{"formula": "SrCo3B", "sg": "Imma", "xc": "PBEsol", "vL (polycrystal) [km s⁻¹]": 5.278, "isotropic aggregate VS [km s⁻¹]": 2.787, "elastic Debye temperature θD [K]": 382.1}
{"formula": "CoAg", "sg": "R-3m", "xc": "r2SCAN", "DOS within ~0.2 eV of EF [states/eV per atom]": 0.510, "mean Fermi speed [10⁵ m/s]": 5.553, "spin polarization around the Fermi energy [%]": -50.60, "maximum local spin moment [μ_B]": 2.057, "orbital magnetic moment of the most magnetic element [μ_B]": 0.103}
{"formula": "Cr2CdC", "sg": "Cm", "case": "spins up-up-down", "xc": "PBEsol", "atomic volume [Å³/atom]": 12.0}
{"formula": "ZrSnTe4", "sg": "Cmc21", "case": "+1.5% uniaxial deformation along [010]", "xc": "HSE06+D3", "a-axis lattice constant [angstrom]": 4.052, "b-axis length [angstrom]": 16.87, "c-axis lattice parameter [angstrom]": 11.34, "ρ [g/cc]": 6.174, "mean distance to the closest neighbouring atom [angstrom]": 2.815, "minimum first-shell distance around Te [angstrom]": 2.715}